DFT results

formula; case; method; remark; ΔE_overall per atom removed [eV]
fluorinated bixbyite Y₂O₃(111) with 3.1 F/nm²; reaction Y* + 3 F* + 2 HNMe2(g) → Y vacancy + YF(NMe2)2(g) + 2 HF(g) at a top Y atom (originally bonded to 3 O and 3 F), 1.94 nm² surface cell; RPBE//r2SCAN+rVV10; r2SCAN+rVV10 missed its lab check on which materials etch; 9.00